* Ge$_{3}$Y$_{5}$ [P6$_{3}$/mcm]: DFT (r2SCAN) root-mean-square Fermi velocity 2.24 10⁵ m/s